Computed values

With r2SCAN+rVV10, we obtain for the (110) surface of HgBiSb (C2/m) a surface formation energy of 0.4 J/m².
With r2SCAN+rVV10, we obtain for In24RhAs7Se48 (P1) a density of 5.47 g cm⁻³, an energy relative to the most stable decomposition products of 45 meV atom⁻¹ and an energy of cohesion of 3.27 eV per atom.
Calculations on In3BiS6 (P21/m, monoclinic) with hybrid DFT (HSE06) yield a calculated minimum direct energy gap of 2.38 eV.
Calculations on Nb2Os (P42/mnm) with DFT (r2SCAN) yield a K0 of 251 GPa.
Calculations on In3Sr9O2 (P-3m1, trigonal) with DFT (r2SCAN) yield a max. atomic moment of 0.18 μB, a magnetic polarization J of 0.00 T, an unsigned degree of spin polarisation at EF of 0.00 % and a ferromagnetic stabilization energy relative to the lowest competing magnetic order of -7 meV per magnetic atom.
With DFT (r2SCAN), we obtain for Fe4Zr3Si4 (Immm, orthorhombic) an energy cost of the most favourable interchange of two atoms of different species of 1.87 eV.
With DFT (r2SCAN), we obtain for CdAg7Li4 (P-1, triclinic) a modulus of rigidity of 22 GPa and a modulus of elasticity in tension of 60 GPa.
With hybrid DFT (HSE06), we obtain for BaGa2Se4 (Fddd) a calculated energy band gap of 3.0 eV.